Computed values

| Compound | Space group | System | Method | Result |
|---|---|---|---|---|
| WTaS<sub>4</sub> | #187 | Ta-site Nb, site fraction 1/4 | PBE+D3(BJ) | substitution energy -0.02 eV |
| fluorite-type ScH<sub>2</sub> | #225 | H-site O, with 12.5% oxygen | SCAN | density of states within about 0.4 eV of the Fermi level 0.303 states/eV per atom |